{"compound": "C12H18Br4", "space_group": "No. 9", "system": "Se replacing Br, site at 0.29 0.46 0.64, multiplicity 4, Wyckoff letter a", "method": "r²SCAN+rVV10 with HSE06 band edges", "no. of unpaired electrons for defect charge +1": 2, "no. of unpaired electrons for defect charge 0": 1, "no. of unpaired electrons for defect charge -1": 0.00}
{"compound": "KCuS", "space_group": "No. 62", "system": "K vacancy", "method": "r²SCAN+rVV10 with HSE06 band edges", "remark": "further charges may be stable", "no. of unpaired electrons for defect charge 0": 1, "no. of unpaired electrons for defect charge -1": 0.00}
{"compound": "MgGa2GeN4", "space_group": "I-42m", "system": "Ge vacancy", "method": "r²SCAN with HSE06 band edges", "remark": "further charges may be stable", "no. of unpaired electrons for defect charge +4": 0.00, "no. of unpaired electrons for defect charge +3": 1, "no. of unpaired electrons for defect charge +2": 0.00, "no. of unpaired electrons for defect charge +1": 1, "no. of unpaired electrons for defect charge 0": 0.00, "no. of unpaired electrons for defect charge -1": 3}
{"compound": "YSc3O6", "space_group": "No. 11", "system": "N replacing O, atomic position 2e: 0.92, 0.25, 0.59", "method": "r²SCAN with HSE06 band edges", "no. of unpaired electrons for defect charge +3": 2, "no. of unpaired electrons for defect charge +2": 1, "no. of unpaired electrons for defect charge +1": 0.00, "no. of unpaired electrons for defect charge 0": 1, "no. of unpaired electrons for defect charge -1": 0.00}
{"compound": "wurtzite-stannite Cu2HgSiS4", "system": "N replacing S, site at 0 0.36 0.09, multiplicity 2, Wyckoff letter a", "method": "r²SCAN with HSE06 band edges", "remark": "further charges may be stable", "no. of unpaired electrons for defect charge 0": 1, "no. of unpaired electrons for defect charge -1": 0.00}
{"compound": "CuNbO3", "space_group": "No. 12", "system": "Nb-on-Cu antisite defect, at (x, y, z) = (0, 0.15, 0), Wyckoff 4g", "method": "r²SCAN with HSE06 band edges", "remark": "further charges may be stable", "no. of unpaired electrons for defect charge +4": 0.00, "no. of unpaired electrons for defect charge +3": 1, "no. of unpaired electrons for defect charge +2": 2}
{"compound": "Cu2TiTe3", "space_group": "No. 12", "system": "Co replacing Cu, 4i site at (0.05, 0, 0.15)", "method": "r²SCAN with HSE06 band edges", "no. of unpaired electrons for defect charge 0": 2}
{"compound": "3R-MoTe2", "system": "N replacing Te, site at 0 0 0.25, multiplicity 3, Wyckoff letter a", "method": "r²SCAN+rVV10 with HSE06 band edges", "no. of unpaired electrons for defect charge 0": 1, "no. of unpaired electrons for defect charge -1": 0.00}